compound, space group, case, method, remark, transition level above valence band (+1/0) [eV], transition level below conduction band (+1/0) [eV]
Bi1 In1 S3, "P21/m, No. 11", "F substitutional on S (F_{S}), site 2e at 0.43 0.25 0.15", HSE, further charges may be stable, 1.97, 0.00